crystal & symmetry & case & method & remark & result & expt. \\
\hline
Ag1 Al2 Cu1(010) & Cm, No. 8 & slab thickness = 5.9 Å & DFT-PBE & - & mean distance to the nearest neighbour 2.583 Å; distance between the film's outermost nuclei 4.534 Å; shortest distance between two atoms 2.499 Å & - \\
Nb1 Te4 W1 & - & $\mathrm{Va_{Nb}}^{0}$ in a sheet, simulation box of 36 atoms & DFT-r2SCAN & - & work function 4.8 eV & - \\
Ta3N5 & Cmcm & (001) surface, 15.4 Å film & DFT-PBEsol & - & mean distance to the nearest neighbour 1.965 Å; distance between the film's outermost nuclei 14.15 Å; shortest distance between two atoms 1.842 Å & - \\
ordered Mg$_{0.5}$Zn$_{0.5}$Se & R3m, No. 160 & - & DFT-PBEsol & - & hole mass (harmonic mean over directions) 0.297 m_e; shear modulus (Hill average) 19.94 GPa; Young's modulus (Hill average) 53.41 GPa; elastic constant C11 87.79 GPa; elastic constant C12 40.85 GPa & - \\
Ge1 N8 Si2 Sn3 & Pm, No. 6 & $\mathrm{Li_{i}}^{0}$, 28-atom cell, chemical potentials of the pure elements & PBE+D3 & doubtful: it includes the strain energy of another functional's geometry & formation energy -1.2 eV & - \\
TaMoS3Se & P3m1 & neutral S vacancy (site 3 of 3), 24-atom cell, from the pure elements & vdW-DF & doubtful: it includes the strain energy of another functional's geometry & formation energy 2.7 eV & - \\
Cu2Sb-type MnAlGe(100) & - & slab thickness = 9.6 Å & DFT (LDA) & - & work function 4.6 eV & - \\
B1 HfC(110) & - & slab thickness = 4.9 Å & DFT-PBE & doubtful: it includes the strain energy of another functional's geometry & surface energy 3.7 J/m² & HfC (phase not stated): mean surface energy = 2.13 J/m² (1723 K, multiphase equilibrium) \\
Pt1 S2 Se2 Sn1 & Pm, No. 6 & ultrathin sheet, number of layers: 1 & r²SCAN+rVV10 & - & mean distance to the nearest neighbour 2.472 Å; height between the outermost atoms 2.912 Å; lattice constant a 3.676 Å; lattice constant b 6.345 Å & - \\
MgCdZn2S4 & R3m & (11-20) surface, 5.9 Å film & DFT-PBEsol & - & computed smallest direct gap 2.441 eV & - \\
ordered MoSe$_{0.5}$Te$_{1.5}$ & Pmm2, No. 25 & - & rVV10 & doubtful: it includes the strain energy of another functional's geometry & formation energy -0.2 eV per atom & - \\
β-MoSi2 & P6222 & Ga substituting for Si, 1 in 18 & DFT-PBEsol & - & substitution energy 0.3 eV & - \\